Mn3S16 [#1] / GGA-PBE / maximum local magnetic moment 2.67 μB / saturation magnetization 0.00 T / energetic preference for ferromagnetism over the lowest-lying alternative ordering -21 meV per magnetic atom
EuZnSiS4 [#40] / GGA-PBE / net spin moment 1.00 μ_B/atom
MoNiB [#62] / r2SCAN meta-GGA / rigidity modulus 163.5 GPa / tensile modulus 417 GPa
SiClF3 (chlorotrifluorosilane) [#4] / r²SCAN+rVV10 / E_f -2.92 eV atom⁻¹
La10Pb5I2 [Cm] / r2SCAN meta-GGA / E_f -0.89 eV atom⁻¹
Ba2AsCl [#166] / the Bethe-Salpeter equation (on r²SCAN's bands) / Bethe-Salpeter binding energy Eb of the first singlet exciton 0.256 eV / energy of the first bright exciton relative to the lowest singlet exciton 7 meV / total oscillator strength per unit volume of the lowest-energy bright exciton 0.67 per nm³ / lowest bright exciton oscillator strength for optimally polarised light 1.0 per nm³ / singlet–triplet exchange splitting of the lowest exciton 48.5 meV
MgMn2As2 [#164] / HSE06 hybrid DFT / atomic volume 20.2 Å³ per atom
LiBaBSe3 [#19] / HSEsol / net spin moment 0.00 μ_B/atom